Task: estimate the r2SCAN meta-GGA result for Ag3SnCl2F6 (C2/m).
Answer: silver phonon band centre 85 1/cm, tin phonon band centre 207 1/cm, chlorine phonon band centre 165 1/cm and fluorine phonon band centre 269 1/cm

Task: estimate the r2SCAN meta-GGA result for LiSmGe (P-62m).
Answer: centroid of the phonon DOS 192 1/cm, Debye temperature from the first moment of the phonon density of states 367 K, widest phononic band gap 99 1/cm, vibrational zero-point energy 35.6 meV/atom and specific isochoric heat capacity cv at T = 298 K 0.298 kJ/(kg K)

Task: estimate the r2SCAN meta-GGA result for double perovskite Gd2MgIrO6.
Answer: centroid of the phonon DOS 331 1/cm, Debye temperature from the first moment of the phonon density of states 635 K, widest phononic band gap 37 1/cm, vibrational zero-point energy 61.6 meV/atom and specific isochoric heat capacity cv at T = 298 K 0.314 kJ/(kg K)

Task: estimate the r2SCAN meta-GGA result for silver bichromate (C2/m).
Answer: silver phonon band centre 87 1/cm, chromium phonon band centre 426 1/cm and oxygen phonon band centre 407 1/cm

Task: estimate the r2SCAN meta-GGA result for YNi3Ga2 (P6/mmm).
Answer: yttrium phonon band centre 124 1/cm, nickel phonon band centre 184 1/cm and gallium phonon band centre 171 1/cm

Task: estimate the r2SCAN+rVV10 result for C4H12N2NiO6S2 (P2_1/c).
Answer: nitrogen phonon band centre 677 1/cm, hydrogen phonon band centre 1735 1/cm, nickel phonon band centre 206 1/cm, carbon phonon band centre 823 1/cm, oxygen phonon band centre 491 1/cm and sulfur phonon band centre 651 1/cm

Q: What does r2SCAN meta-GGA give for lead metaarsenite (P2_1/c)?
A: The lead phonon band centre is 81 1/cm, the arsenic phonon band centre is 231 1/cm and the oxygen phonon band centre is 415 1/cm.

Task: estimate the r2SCAN meta-GGA result for Ca2Cu3O5 (Cmmm).
Answer: calcium phonon band centre 205 1/cm, copper phonon band centre 224 1/cm and oxygen phonon band centre 380 1/cm

Q: What does r2SCAN+U give for Ba3NiRu2O9 (P6_3/mmc)?
A: The barium phonon band centre is 101 1/cm, the nickel phonon band centre is 204 1/cm, the ruthenium phonon band centre is 261 1/cm and the oxygen phonon band centre is 393 1/cm.

Task: estimate the r2SCAN meta-GGA result for SnTaO3 (C2).
Answer: tin phonon band centre 106 1/cm, tantalum phonon band centre 174 1/cm and oxygen phonon band centre 456 1/cm

Task: estimate the r2SCAN+rVV10 result for KLaSiS4 (P2_1).
Answer: potassium phonon band centre 100 1/cm, lanthanum phonon band centre 105 1/cm, silicon phonon band centre 401 1/cm and sulfur phonon band centre 234 1/cm

Task: estimate the r2SCAN+U result for CrVF6 (R-3).
Answer: chromium phonon band centre 339 1/cm, vanadium phonon band centre 324 1/cm and fluorine phonon band centre 320 1/cm